Simulation summary

Calculations on Ni4GeSi3 [R3] with PBEsol yield a volume of 11.5 Å³ per atom.
With MACE-MPA-0 (machine-learned potential), we obtain for Mg3STe2 [P-3m1] a volume of 23.6 Å³ per atom.
With PBE, we obtain for LaRhGe3 [I4mm] (+1% biaxial strain in the (001) plane) a volume of 20.5 Å³ per atom.
Calculations on SnGeSSe3 [P3m1] (-1.6% biaxial strain in the (0001) plane) with PBE+D3(BJ) yield a volume of 22.8 Å³ per atom.